1. Sc$_{4}$HfZrO$_{10}$ (Pm, #6), neutral O-site vacancy (VO) (next to 2 Sc and 1 Zr), 32-atom simulation cell: DFT (PBEsol) calculated widest gap near the Fermi level 3.108 eV, calculated gap between filled and empty levels 0.823 eV
2. (10$\bar{1}$0)-oriented wurtzite magnesium selenide surface, slab thickness = 14.6 Å: HSE06@PBE calculated smallest direct gap 3.553 eV [measured: bulk MgSe (zinc blende, F-43m): band gap 4.05 eV (300 K)]
3. (110)-oriented TiTaRu$_{2}$ surface (Fm$\bar{3}$m, #225), slab thickness = 8.8 Å: DFT (PBE) surface energy 2.18 J/m²
4. Ga$_{3}$PAsSb (P3m1, #156): DFT (PBE) volume 24.7 Å³ per atom
5. CuSnO2 (P4mm): SevenNet-l3i5 (machine-learned potential) (remark: doubtful: it includes the strain energy of another functional's geometry) formation energy -0.85 eV per atom
6. BaSrAg$_{4}$As$_{4}$ (I4$_{1}$/amd, #141): DFT (PBE) density 6.795 g/cm³, mean distance to the nearest neighbour 2.838 Å, lattice constant a 6.350 Å, lattice constant c 23.18 Å, mean distance from Ba to its 16 nearest neighbours 3.557 Å, mean distance from Sr to its 16 nearest neighbours 3.546 Å
7. Ge$_{2}$As$_{2}$Te$_{5}$ (P$\bar{3}$m1, #164), neutral Te-on-As antisite (TeAs), 36-atom cell, μ$_{i}$ = μ$_{i}$(pure element): rVV10 formation energy 0.65 eV
8. (100)-oriented Co$_{3}$Ag surface (I4/mmm, #139), slab thickness = 5.5 Å: DFT (PBE) density of states within about 0.2 eV of the Fermi level 1.419 states/eV per atom, spin polarisation near the Fermi level -77.54 %, largest spin moment on one atom 1.877 μB
9. 4H-SiC (P63mc), neutral C interstitial, 32-atom cell, C-rich: LAK (remark: doubtful: it includes the strain energy of another functional's geometry) formation energy 6.95 eV
10. (11$\bar{2}$0)-oriented hexagonal lanthanum oxysulfide surface, slab thickness = 6.1 Å: optB86b-vdW calculated band gap 2.03 eV
11. beta-molybdenum digermanide: DFT (PBE) lattice constant a 3.334 Å, lattice constant c 8.285 Å [measured: a = 3.313, c = 8.195 Å (β, X-ray diffraction)]
12. SnMoS$_{2}$Se$_{2}$ (Pm, #6): r²SCAN+rVV10 calculated band gap 0.00 eV